Simulation summary

## orthorhombic BaSbO₂Cl (#63), (1 0 0) face, thickness t = 11.6 Å
HSE06 results
electron affinity: 2.78 eV